Compound; System; Functional; Density of states N(E) averaged over approximately EF ± 0.2 eV [states/eV per atom]
A15 W; uniaxial strain ε = +0.5% along [110]; DFT-LDA; 0.318